Compound; System; Theory; Remark; E_seg at the most stable site, relative to a bulk MoSi2 interstitial site (negative = bound) [eV]
interstitial B at the coincidence interface of tetragonal MoSi2(110) with TiN(001); 1.06 nm² of interface per solute atom, surface cell ratio 6:12, relative rotation 1.7°, residual TiN strain 2.7% / -3.8%; PBEsol; "not checked against measurements; an idealized interface, with no sites tried inside the TiN"; -2.55
interstitial F at the coincidence interface of tetragonal MoSi2(110) with bcc Ta(110); one solute atom per 1.06 nm², matched at 3:7 surface cells, rotated by 24.7°, Ta strained by 1.4% and -3.1%; PBEsol; "not checked against measurements; an idealized interface, with no sites tried inside the Ta"; -4.01